When a C atom (bonded to H, C and 2 Co) of intact adsorbed dicobalt hexacarbonyl tert-butylacetylene on fluorinated (-111) surface of monoclinic HfO<sub>2</sub> with 18.3 F atoms per nm² (coverage 0.76 × 10¹⁴ cm⁻²) is calculated with r2SCAN on r2SCAN+rVV10 geometries (remark: the surface is metastable, as it has a lower form; a bond of the surface opens; less sure, as electrons probably drifted into a level that the hole pulls down), the atoms-in-molecules (AIM) charge on C with the core vacancy present and its charge counted is -1.22 e and the increase in the adsorbate's Bader electron population with the core hole (an overestimate of the charge transfer) is 0.05. When atomic hydrogen on the (10-15) surface of ruthenium precovered with 1.8 ethylcyclopentadienyl groups per square nanometer (slab area 1.69 × 10⁻¹⁴ cm² per cell) is calculated with rev-vdW-DF2, the sum of net atomic Bader charges over the adsorbate is -0.29 e, the work-function difference between the surface with and without the adsorbate is -0.03 eV and the highest harmonic wavenumber of the adsorbate is 1128 1/cm.